Simulation summary

formula, symmetry, method, bulk modulus [GPa]
Al₈ZnAs₆Se₄, C222, r2SCAN+rVV10, 63
PtRe, P6̄m2, r2SCAN meta-GGA, 348
Ga₂Ta, Cmcm, r2SCAN meta-GGA, 152
ScCu₂YS₄, P2/m, r2SCAN meta-GGA, 76
Zr₃ScN₃, Pm3̄m, r2SCAN meta-GGA, 207
TlDy15O23(O2), P1, r2SCAN meta-GGA, 149
Pt7Te, Fm-3m, r2SCAN+rVV10, 242
RhPtO₄, P2/m, r2SCAN meta-GGA, 230
Mn₇Ge₄, P6₃/mmc, r2SCAN meta-GGA, 71
Cs3BaSrBiO6, C2, r2SCAN meta-GGA, 60
ReIn₂Cu₂Cs₅Se₁₀, C2/c, r2SCAN+rVV10, 17
PtLi₂Si₃, P6₃/mmc, r2SCAN meta-GGA, 116
PdSr₂BON, P4/nmm, r2SCAN+rVV10, 107
Pt₃Ni₃GeSi₂, P6̄2m, r2SCAN meta-GGA, 219
Hf₅Sc₁₈LaN₂₄, I4/mmm, GGA-PBEsol, 222
Rh₃Ga₅GeO₁₄, R3, r2SCAN meta-GGA, 169